BaO [P6₃/mmc, hexagonal] by PET-OMAD-S+D3(BJ) (machine-learned potential) → V/N 23.8 Å³/atom